Relaxed structures from a DFT study of CH3C(CH2)CH2 adsorbed on Al/Cu-terminated η2-CuAl(001) (axes b < c < a)

They can include metastable forms and reference structures, such as a clean host or a free molecule. Learned potentials proposed many of the starting structures, and made any amorphous part.

A slab (Al60C4Cu55H7), relaxed in rev-vdW-DF2 with the first 80 atoms held:
126
Lattice="11.861 0 0 -5.7262 10.3872 0 0 0 30" pbc="T T F"
Al 3.222 1.439 6
Cu 5.719 1.651 6.026
Al -0.295 3.516 6
Cu 2.202 3.728 6.026
Al 8.048 5.594 6
Cu -1.315 5.806 6.026
Al 4.531 7.671 6
Cu 7.028 7.883 6.026
Al 1.013 9.749 6
Cu 3.511 9.961 6.026
Al 8.217 1.863 6.053
Al 4.699 3.94 6.053
Al 1.182 6.018 6.053
Al -2.335 8.095 6.053
Al 6.008 10.173 6.053
Cu 1.074 1.818 7.314
Cu 9.417 3.895 7.314
Cu 5.9 5.973 7.314
Cu 2.382 8.05 7.314
Cu -1.135 10.128 7.314
Cu 10.333 1.429 7.399
Cu 6.815 3.507 7.399
Cu 3.298 5.584 7.399
Cu -0.219 7.662 7.399
Cu -3.737 9.739 7.399
Al 5.745 1.694 8.638
Al 2.228 3.772 8.638
Al -1.29 5.849 8.638
Al 7.054 7.926 8.638
Al 3.536 10.004 8.638
Al 2.954 0.985 8.86
Al -0.563 3.063 8.86
Al 7.78 5.14 8.86
Al 4.263 7.217 8.86
Al 0.745 9.295 8.86
Al 0.163 0.276 9.083
Al 8.507 2.353 9.083
Al 4.989 4.431 9.083
Al 1.472 6.508 9.083
Al -2.046 8.586 9.083
Cu 7.436 0.541 10.321
Cu 3.919 2.618 10.321
Cu 0.401 4.696 10.321
Cu -3.116 6.773 10.321
Cu 5.227 8.851 10.321
Cu 4.834 0.152 10.406
Cu 1.317 2.229 10.406
Cu -2.201 4.307 10.406
Cu 6.143 6.384 10.406
Cu 2.625 8.462 10.406
Al 9.552 0.107 11.668
Cu 0.189 0.319 11.694
Al 2.686 0.531 11.72
Al 6.035 2.185 11.668
Cu 8.532 2.397 11.694
Al -0.832 2.608 11.72
Al 2.517 4.262 11.668
Cu 5.015 4.474 11.694
Al 7.512 4.686 11.72
Al -1 6.34 11.668
Cu 1.497 6.551 11.694
Al 3.995 6.763 11.72
Al -4.518 8.417 11.668
Cu -2.02 8.629 11.694
Al 0.477 8.841 11.72
Cu 7.404 0.486 12.982
Cu 3.886 2.564 12.982
Cu 0.369 4.641 12.982
Cu -3.148 6.718 12.982
Cu 5.195 8.796 12.982
Cu 4.802 0.097 13.067
Cu 1.284 2.175 13.067
Cu -2.233 4.252 13.067
Cu 6.111 6.33 13.067
Cu 2.593 8.407 13.067
Al 0.214 0.362 14.305
Al 8.557 2.44 14.305
Al 5.04 4.517 14.305
Al 1.523 6.595 14.305
Al -1.995 8.672 14.305
Al 5.789 1.754 14.536
Al 2.279 3.862 14.511
Al 7.095 7.99 14.528
Al 3.576 10.071 14.526
Al -1.27 5.893 14.58
Al -0.514 3.086 14.727
Al 7.779 5.198 14.739
Al 0.774 9.332 14.732
Al 2.981 1.04 14.757
Al 4.285 7.262 14.75
Cu 10.244 1.29 16.065
Cu 6.74 3.371 16.069
Cu 3.181 5.469 16.095
Cu -0.264 7.51 16.07
Cu -3.821 9.601 16.062
Cu 7.707 0.992 16.186
Cu 4.18 3.057 16.165
Cu 0.634 5.139 16.152
Cu -2.835 7.202 16.182
Cu 5.479 9.279 16.167
Al 0.577 0.99 17.115
Al 8.962 3.127 17.114
Al 5.406 5.15 17.105
Al -1.612 9.306 17.075
Cu -0.474 3.224 17.209
Al 1.987 3.384 17.239
Cu 7.884 5.31 17.236
Cu 0.831 9.45 17.21
Cu 3.045 1.141 17.262
Al 5.52 1.31 17.307
Cu 4.336 7.357 17.251
Al 6.83 7.54 17.303
Al 3.264 9.539 17.25
Al 1.795 7.076 17.498
Al -1.446 5.565 17.558
C -1.062 6.157 19.589
C 1.32 6.911 19.61
H -1.407 7.198 19.596
H 1.013 7.958 19.719
C 0.319 5.939 19.838
H 0.073 3.786 19.963
H 1.777 4.346 20.027
H 2.306 6.698 20.039
H -1.749 5.468 20.095
C 0.742 4.585 20.318
H 0.706 4.589 21.422

A slab (Al60C4Cu55H7), relaxed in rev-vdW-DF2 with the first 80 atoms held:
126
Lattice="11.861 0 0 -5.7262 10.3872 0 0 0 30" pbc="T T F"
Al 3.222 1.439 6
Cu 5.719 1.651 6.026
Al -0.295 3.516 6
Cu 2.202 3.728 6.026
Al 8.048 5.594 6
Cu -1.315 5.806 6.026
Al 4.531 7.671 6
Cu 7.028 7.883 6.026
Al 1.013 9.749 6
Cu 3.511 9.961 6.026
Al 8.217 1.863 6.053
Al 4.699 3.94 6.053
Al 1.182 6.018 6.053
Al -2.335 8.095 6.053
Al 6.008 10.173 6.053
Cu 1.074 1.818 7.314
Cu 9.417 3.895 7.314
Cu 5.9 5.973 7.314
Cu 2.382 8.05 7.314
Cu -1.135 10.128 7.314
Cu 10.333 1.429 7.399
Cu 6.815 3.507 7.399
Cu 3.298 5.584 7.399
Cu -0.219 7.662 7.399
Cu -3.737 9.739 7.399
Al 5.745 1.694 8.638
Al 2.228 3.772 8.638
Al -1.29 5.849 8.638
Al 7.054 7.926 8.638
Al 3.536 10.004 8.638
Al 2.954 0.985 8.86
Al -0.563 3.063 8.86
Al 7.78 5.14 8.86
Al 4.263 7.217 8.86
Al 0.745 9.295 8.86
Al 0.163 0.276 9.083
Al 8.507 2.353 9.083
Al 4.989 4.431 9.083
Al 1.472 6.508 9.083
Al -2.046 8.586 9.083
Cu 7.436 0.541 10.321
Cu 3.919 2.618 10.321
Cu 0.401 4.696 10.321
Cu -3.116 6.773 10.321
Cu 5.227 8.851 10.321
Cu 4.834 0.152 10.406
Cu 1.317 2.229 10.406
Cu -2.201 4.307 10.406
Cu 6.143 6.384 10.406
Cu 2.625 8.462 10.406
Al 9.552 0.107 11.668
Cu 0.189 0.319 11.694
Al 2.686 0.531 11.72
Al 6.035 2.185 11.668
Cu 8.532 2.397 11.694
Al -0.832 2.608 11.72
Al 2.517 4.262 11.668
Cu 5.015 4.474 11.694
Al 7.512 4.686 11.72
Al -1 6.34 11.668
Cu 1.497 6.551 11.694
Al 3.995 6.763 11.72
Al -4.518 8.417 11.668
Cu -2.02 8.629 11.694
Al 0.477 8.841 11.72
Cu 7.404 0.486 12.982
Cu 3.886 2.564 12.982
Cu 0.369 4.641 12.982
Cu -3.148 6.718 12.982
Cu 5.195 8.796 12.982
Cu 4.802 0.097 13.067
Cu 1.284 2.175 13.067
Cu -2.233 4.252 13.067
Cu 6.111 6.33 13.067
Cu 2.593 8.407 13.067
Al 0.214 0.362 14.305
Al 8.557 2.44 14.305
Al 5.04 4.517 14.305
Al 1.523 6.595 14.305
Al -1.995 8.672 14.305
Al 5.781 1.755 14.524
Al 2.262 3.845 14.534
Al 3.584 10.07 14.534
Al -1.242 5.849 14.593
Al 7.03 7.968 14.593
Al 2.988 1.03 14.738
Al -0.499 3.08 14.749
Al 7.78 5.139 14.666
Al 4.247 7.283 14.749
Al 0.768 9.346 14.738
Cu -2.896 7.146 15.945
Cu -0.327 7.554 16.018
Cu -3.779 9.593 16.017
Cu 10.248 1.298 16.07
Cu 6.718 3.343 16.058
Cu 3.223 5.447 16.07
Cu 7.691 0.972 16.177
Cu 4.173 3.05 16.177
Cu 0.631 5.169 16.224
Cu 5.53 9.281 16.224
Al 0.586 0.983 17.107
Al 8.949 3.125 17.109
Al 5.451 5.191 17.109
Cu 7.87 5.293 17.099
Al 1.886 7.22 17.107
Cu 3.028 1.105 17.233
Al 5.451 1.196 17.248
Cu -0.493 3.266 17.248
Cu 4.407 7.378 17.248
Cu 0.815 9.418 17.234
Al 1.986 3.388 17.301
Al 3.317 9.607 17.301
Al -1.773 9.047 17.541
Al -1.523 5.69 17.603
Al 7.025 7.646 17.603
C -1.654 6.729 19.339
C -3.864 8.034 19.339
C -2.326 8.115 19.292
H -0.604 6.836 19.674
H -4.277 9.005 19.673
H -2.159 6.082 20.086
H 7.673 7.28 20.087
H -0.715 9.083 20.441
H -2.246 9.996 20.436
C -1.813 8.982 20.46
H -2.09 8.524 21.429

A slab (Al60C4Cu55H7), relaxed in rev-vdW-DF2 with the first 80 atoms held:
126
Lattice="11.861 0 0 -5.7262 10.3872 0 0 0 30" pbc="T T F"
Al 3.222 1.439 6
Cu 5.719 1.651 6.026
Al -0.295 3.516 6
Cu 2.202 3.728 6.026
Al 8.048 5.594 6
Cu -1.315 5.806 6.026
Al 4.531 7.671 6
Cu 7.028 7.883 6.026
Al 1.013 9.749 6
Cu 3.511 9.961 6.026
Al 8.217 1.863 6.053
Al 4.699 3.94 6.053
Al 1.182 6.018 6.053
Al -2.335 8.095 6.053
Al 6.008 10.173 6.053
Cu 1.074 1.818 7.314
Cu 9.417 3.895 7.314
Cu 5.9 5.973 7.314
Cu 2.382 8.05 7.314
Cu -1.135 10.128 7.314
Cu 10.333 1.429 7.399
Cu 6.815 3.507 7.399
Cu 3.298 5.584 7.399
Cu -0.219 7.662 7.399
Cu -3.737 9.739 7.399
Al 5.745 1.694 8.638
Al 2.228 3.772 8.638
Al -1.29 5.849 8.638
Al 7.054 7.926 8.638
Al 3.536 10.004 8.638
Al 2.954 0.985 8.86
Al -0.563 3.063 8.86
Al 7.78 5.14 8.86
Al 4.263 7.217 8.86
Al 0.745 9.295 8.86
Al 0.163 0.276 9.083
Al 8.507 2.353 9.083
Al 4.989 4.431 9.083
Al 1.472 6.508 9.083
Al -2.046 8.586 9.083
Cu 7.436 0.541 10.321
Cu 3.919 2.618 10.321
Cu 0.401 4.696 10.321
Cu -3.116 6.773 10.321
Cu 5.227 8.851 10.321
Cu 4.834 0.152 10.406
Cu 1.317 2.229 10.406
Cu -2.201 4.307 10.406
Cu 6.143 6.384 10.406
Cu 2.625 8.462 10.406
Al 9.552 0.107 11.668
Cu 0.189 0.319 11.694
Al 2.686 0.531 11.72
Al 6.035 2.185 11.668
Cu 8.532 2.397 11.694
Al -0.832 2.608 11.72
Al 2.517 4.262 11.668
Cu 5.015 4.474 11.694
Al 7.512 4.686 11.72
Al -1 6.34 11.668
Cu 1.497 6.551 11.694
Al 3.995 6.763 11.72
Al -4.518 8.417 11.668
Cu -2.02 8.629 11.694
Al 0.477 8.841 11.72
Cu 7.404 0.486 12.982
Cu 3.886 2.564 12.982
Cu 0.369 4.641 12.982
Cu -3.148 6.718 12.982
Cu 5.195 8.796 12.982
Cu 4.802 0.097 13.067
Cu 1.284 2.175 13.067
Cu -2.233 4.252 13.067
Cu 6.111 6.33 13.067
Cu 2.593 8.407 13.067
Al 0.214 0.362 14.305
Al 8.557 2.44 14.305
Al 5.04 4.517 14.305
Al 1.523 6.595 14.305
Al -1.995 8.672 14.305
Al -1.23 5.918 14.539
Al 7.088 7.984 14.534
Al 3.568 10.09 14.539
Al 2.955 0.986 14.641
Al 5.78 1.714 14.594
Al 2.229 3.812 14.594
Al -0.555 3.138 14.771
Al 7.82 5.192 14.752
Al 4.29 7.277 14.752
Al 0.807 9.338 14.77
Cu -3.825 9.59 16.045
Cu 10.259 1.31 16.079
Cu 4.177 3.055 16.076
Cu 6.746 3.382 16.058
Cu 3.223 5.463 16.058
Cu -0.288 7.539 16.079
Cu -2.833 7.225 16.184
Cu 5.486 9.316 16.184
Cu 7.668 1.042 16.269
Cu 0.728 5.14 16.269
Al 5.449 5.21 17.019
Al 0.629 1.048 17.096
Cu 3.045 1.139 17.055
Al 8.964 3.103 17.121
Al 1.908 7.271 17.122
Al -1.594 9.366 17.095
Cu -0.401 3.238 17.284
Cu 7.898 5.318 17.262
Al -1.481 5.476 17.32
Cu 4.362 7.407 17.262
Al 6.847 7.576 17.32
Cu 0.821 9.521 17.284
Al 3.302 9.657 17.32
Al 5.475 1.491 17.588
Al 2.181 3.438 17.589
H 5.842 3.327 19.423
H 3.623 4.645 19.418
C 5.26 2.409 19.573
C 3.095 3.695 19.572
C 3.886 2.562 19.9
H 5.795 1.652 20.162
H 2.174 3.804 20.161
H 3.658 0.441 20.278
H 2.125 1.366 20.31
C 3.196 1.4 20.556
H 3.284 1.505 21.651
